Simulation summary

At the ωB97X-D3(BJ) level, gaseous RuBr4 (name: ruthenium tetrabromide) shows a center-to-ligand Ru-Br separation of 2.294 angstrom and a bromine–ruthenium–bromine angle of 109 °.
According to ωB97X-D3(BJ), gaseous RuBr2⁺ (quartet, cation of: ruthenium dibromide) (remark: a ground state's spin is unsure) has a center-to-ligand Ru-Br separation of 2.241 angstrom and a bromine–ruthenium–bromine angle of 106 °.
According to PBE0-D3(BJ), gaseous RuBr2 (remark: spin-orbit coupling is treated only roughly) has a Ru-L bond length (L bound through Br) of 2.371 angstrom, a partial charge on the central Ru from IAO population analysis of 0.87 e and a Bader partial charge on the Ru centre of 0.93 e.
According to ωB97X-D3(BJ), gaseous RuBr2(CO)4⁺ (doublet, cation of: dibromotetracarbonylruthenium) has a center-to-ligand Ru-Br separation of 2.514 angstrom, a center-to-ligand d_min(Ru–C) of 1.933 angstrom, a largest Ru–C separation between centre and ligand of 2.000 angstrom, a bromine–ruthenium–bromine angle of 67 °, a smallest Br–Ru–C bond angle of 87 ° and a largest Br–Ru–C bond angle of 167 °.